Simulation summary

With EAM (force field), we obtain for Pt10NiPd (space group Cm) (remark: doubtful: the reference from which the result counts may be unsound) an E_mix (ref. Pt5Ni and Pt5Pd, both Amm2) of -21.58 meV atom⁻¹.